Computed values

Formula & Symmetry & Case & Functional & Atomic volume [Å^3/atom] \\
\hline
hexagonal intermetallic PtPd & P6_3/mmc & - & EAM (force field) & 14.8 \\
rhombohedral TlGeI3 & R-3 & - & HISS & 45.1 \\
rhombohedral ordered Mg0.5Zn0.5Se0.5Te0.5 & R3m & (0001)-plane biaxial strain: -0.8% & r²SCAN & 27.3 \\
cubic intermetallic MgNbCuNi & F-43m & - & GGA-PBEsol & 14.1 \\
tetragonal MgGe2S2Se & I4/mmm & - & PET-OMAD-S (machine-learned potential) & 19.5 \\
orthorhombic Cd3STe2 & Imm2 & (001)-plane biaxial strain: -1% & PET-OMAD-S+D3(BJ) (machine-learned potential) & 29.5 \\
tetragonal Zn2SnSe4 (zinc tin selenide) & I-42m & - & M06-SX & 25.5 \\
tetragonal intermetallic Ni2CuIn & I-4m2 & - & DFT-LDA & 12.3 \\
cubic Cs2NaGaCl6 (cesium sodium gallium chloride) & Fm-3m & - & GGA-PBEsol & 27.0 \\
Pb2AlNbO6 & Fm-3m & - & MACE-MPA-0 (machine-learned potential) & 12.6 \\
orthorhombic intermetallic LaNi4Sn & Cmmm & - & PET-OMat-S (machine-learned potential) & 16.1 \\
Sn7Ge & I-42m & - & GGA-PBEsol & 25.9 \\